DFT results

[DFT-r2SCAN] PdSe2O6 in P21/c, monoclinic: bulk modulus = 40 GPa
[r²SCAN+U] MoTi2Sr3O9 in C2/m, monoclinic: mean Bader basin volume (Sr) = 15.8 Å³, mean Bader basin volume (Ti) = 6.6 Å³, mean Bader basin volume (Mo) = 9.9 Å³, mean Bader basin volume (O) = 12.6 Å³